First-principles data

Formula, Case, Theory, Co 3d contribution to the orbital from which the electron is removed in vertical ionisation [%], C 2p contribution to the orbital from which the electron is removed in vertical ionisation [%], RMS radius of the orbital vacated by vertical ionization [Å]
gaseous CoCp(chd), "name: (1,3-cyclohexadiene)(cyclopentadienyl)cobalt", ωB97M-V//ωB97X-D3(BJ), 87, 9, 1.1